DFT results

* InGaZnO4 in the amorphous phase, In atom (neighbours O at 2.14, 2.16, 2.19, 2.20 and 2.20 Å; H at 1.92 Å; nearest metal In at 3.12 Å; 1.92 Å from the defect) at an O vacancy holding one H (charge -1; as H on metal; the missing O was bonded to 3 In and 1 Ga; nearest metals In at 2.1 Å, In at 2.3 Å, Ga at 2.4 Å, In at 2.6 Å and Ga at 3.7 Å): HSE06 on r2SCAN geometries (remark: such values missed their lab check, which had only other elements; a learned potential made the glass; metals trap two of the electrons, and in HSE06 such forms are almost never as stable as charge +1) quadrupole coupling constant C_Q of ¹¹⁵In 97 MHz, electric-field-gradient (EFG) asymmetry η 0.64
* SiO2(101) (α-cristobalite, single SiOH: 4.9 nm⁻²), surface O atom (bonded to Si, and to Al of the adsorbate; 0.4 Å below the adsorbate-free surface's top heavy atom) beside the adsorbed product of the step Al-O-H* + HfCl4 → Al-O-HfCl3* + HCl (earlier: AlMe3 monomer binds at O-H and loses Me as CH4, then H2O replaces the grafted group's Me with OH, releasing CH4 (twice)), coverage 0.61 per nm²: HSE06 ΔSCF on r2SCAN+rVV10 geometries (remark: its lab check passed, but had no case like this; the product may have lower forms) oxygen 1s ionisation energy referred to the adsorbate-free surface's vacuum level after calibration against a single measured line 536.89 eV, O 1s core-level shift with respect to the substrate line -1.06 eV
* cubic diamond (C), W substitutional, charge +1, 1 unpaired electron, no free-carrier scattering: r2SCAN + T-matrix and Boltzmann transport (remark: this method missed its lab check on dopants that give free carriers; leaves out scattering by the defect's spin or reorientation; rough, as it's largely extrapolated to long waves; rough, as its electronic state depends on the k-points; the force constants are rough) 300 K lattice thermal conductivity at a defect density of 1E21 cm-3 61.0 W/(m K)
* wurtzite GaN alloyed with Sc at 25% of cation sites, with Sc filling contiguous (0001) planes in turn, stress-free, Ga36Sc12N48 cell: HSE06 on r2SCAN+rVV10 geometries (remark: this method missed its lab check) calculated electronic band gap (counting any defect levels) 3.39 eV